First-principles data

[GGA-PBE] ordered Sc0.5In0.5N(010) slab (space group No. 59), 4.6 Å thick layer: surface energy = 0.86 J/m2
[PBE+D3(BJ)] Sb2SSeTe (space group No. 160): energy of formation = -0.24 eV/atom
[DFT-LDA] FeB-type TiSi (space group Pnma), (010) surface, 5.5 Å film (remark: doubtful: it includes the strain energy of another functional's geometry): surface energy = 2.34 J/m2
[PBE0@PBE] ordered Hf0.5Zr0.5O2(010) slab (space group No. 59), 3.5 Å thick layer: ionization energy = 7.53 eV
[GGA-PBEsol] WCrB8 (space group No. 12), neutral B vacancy (site 3 of 4), supercell size: 30 atoms: density of states within about 0.4 eV of the Fermi level = 0.240 states/eV per atom
[GGA-PBEsol] Li2CoAlO4 (space group No. 12): density = 4.271 g/cm³, mean distance to the nearest neighbour = 1.940 Å, lattice constant a = 9.530 Å, lattice constant b = 2.804 Å, lattice constant c = 4.835 Å, β of the conventional cell = 99.65 °
[PBE0@PBE] BaSeS3(001) slab (space group No. 11), 20.4 Å thick layer: ionization energy = 5.92 eV
[SCAN] HfTi2N3 (space group No. 164): density of states within about 0.2 eV of the Fermi level = 0.338 states/eV per atom
[MACE-MPA-0 (machine-learned potential)] NiCu2Al(11-20) slab (space group No. 156), 6.7 Å thick layer: surface energy = 1.44 J/m2
[GGA-PBEsol] In4P3As (space group Amm2): lattice constant a = 4.196 Å, lattice constant b = 8.390 Å, lattice constant c = 11.85 Å
[PET-OMat-S (machine-learned potential)] Ag3In (space group No. 65), neutral Ag-on-In antisite defect, (110) biaxial strain ε = +0.5%, 32-atom cell, In-rich limit: defect formation energy = 0.05 eV
[GGA-PBEsol] rock-salt PbTe (space group Fm-3m), (110) surface, 9.1 Å film: surface energy = 0.32 J/m2
[r²SCAN] HfZr5Au2Ag (space group Fmm2), (100) surface, 4.6 Å film: work function = 3.75 eV
[GGA-PBE] Ga2AlAs3(100) slab (space group No. 119), 10.2 Å thick layer: surface energy = 0.63 J/m2
[SevenNet-0 (machine-learned potential)] Li3GaAl2O6 (space group C2/m): energy of formation = -2.50 eV/atom
[r²SCAN] Li3PS2Se2(100) slab (space group No. 113), 9.2 Å thick layer: calculated smallest direct gap = 2.423 eV